Computed values

Pt3AgAu (No. 8) | GGA-PBEsol | density of states N(E) averaged over approximately EF ± 0.4 eV: 0.889 states/eV per atom | energy relative to the composition-weighted average of Pt3Au2 and Pt3Ag2 in their R-3m forms: -9.496 meV atom⁻¹
rock-salt InP (Fm-3m) | HSE | density of states N(E) averaged over approximately EF ± 0.4 eV: 0.419 states/eV per atom
Ag5Al6 (C2/m), (100) surface, 9.3 Å film | HISS | density of states N(E) averaged over approximately EF ± 0.2 eV: 0.234 states/eV per atom
hexagonal lithium peroxide (No. 194), lithium-site lead (site 1 of 2), 1 in every 36 substituted | GGA-PBEsol | total spin magnetic moment of the cell: 1 μB | maximum spin magnetic moment on a single atom: 0.069 μB
Sn4Bi2P (No. 166) | MACE-MPA-0 (machine-learned potential) | elastic stiffness coefficient c44: 25.17 GPa | Poisson's ratio (Voigt–Reuss–Hill average): 0.350 | polycrystalline longitudinal sound velocity: 2.584 km s⁻¹ | aggregate shear-wave velocity VS: 1.242 km s⁻¹ | ΘD (elastic): 134.8 K
MgVO3 (No. 63) | r²SCAN | maximum spin magnetic moment on a single atom: 1.025 μB
LiCrSe2 (No. 164) | HSE | calculated band-gap energy: 1.42 eV
Au3In2Sb(010) (No. 63), thickness t = 11.1 Å | HSEsol (remark: doubtful) | density of states N(E) averaged over approximately EF ± 0.2 eV: 0.392 states/eV per atom
LaPdAuIn(11-20) (No. 160), thickness t = 9.4 Å | MS1 | density of states N(E) averaged over approximately EF ± 0.2 eV: 0.573 states/eV per atom
La2Pt6Pd2P (Cm), neutral La interstitial, 33-atom cell | HSE | density of states N(E) averaged over approximately EF ± 0.4 eV: 0.336 states/eV per atom
Mg3Y3Au2Al (No. 189), neutral aluminum-on-gold antisite, 27-atom supercell | r²SCAN | density of states N(E) averaged over approximately EF ± 0.4 eV: 0.565 states/eV per atom
Sn4AsSeS2 (P2/m), neutral S-on-As antisite, 32-atom cell, from the pure elements | r²SCAN | defect formation energy: -0.97 eV